a-InGaZnO4 model prepared by cooling at 270 K/ps, metal atom (of those within 4 Å) whose 1s level changes most at an O vacancy (charge +2); r²SCAN (remark: such values missed their lab check, which had only other elements; a learned potential made the glass; some sites aren't minima in HSE06; some sites include a lasting rearrangement of the glass); absolute value of C_Q(¹¹⁵In), averaged over 14 In-occupied sites 289 MHz; ¹¹⁵In nuclear quadrupole coupling constant C_Q (absolute value, minimum over 14 indium sites) 131 MHz; upper end of the range of ¹¹⁵In C_Q magnitudes at 14 indium sites 504 MHz; 1σ spread in the magnitude of C_Q(¹¹⁵In) across 14 In sites 100 MHz; mean abs(C_Q) of ¹¹⁵In bonded to 5 O (8 sites) 272 MHz
amorphous In-Zn mixed oxide with a molar In-to-Zn ratio of 1:2, nearest metal to an H on metal at interstitial H (charge -1); HSE06 on r2SCAN geometries (remark: such values missed their lab check, which had only other elements; a learned potential made the glass; most sites probably have a lower form); absolute value of C_Q(¹¹⁵In), averaged over 4 In-occupied sites 229 MHz; ¹¹⁵In nuclear quadrupole coupling constant C_Q (absolute value, minimum over 4 indium sites) 188 MHz; upper end of the range of ¹¹⁵In C_Q magnitudes at 4 indium sites 261 MHz; 1σ spread in the magnitude of C_Q(¹¹⁵In) across 4 In sites 34 MHz
amorphous In-Ga-Zn oxide (In:Ga:Zn = 10:1:1), metal with a share of the trapped electrons at an O vacancy (charge 0); HSE06 on r2SCAN geometries (remark: such values missed their lab check, which had only other elements; a learned potential made the glass; some sites may ionize in a larger cell; some sites include a lasting rearrangement of the glass); absolute value of C_Q(¹¹⁵In), averaged over 42 In-occupied sites 210 MHz; ¹¹⁵In nuclear quadrupole coupling constant C_Q (absolute value, minimum over 42 indium sites) 66 MHz; upper end of the range of ¹¹⁵In C_Q magnitudes at 42 indium sites 371 MHz; 1σ spread in the magnitude of C_Q(¹¹⁵In) across 42 In sites 81 MHz; mean abs(C_Q) of ¹¹⁵In bonded to 3 O (7 sites) 289 MHz; mean abs(C_Q) of ¹¹⁵In bonded to 4 O (24 sites) 200 MHz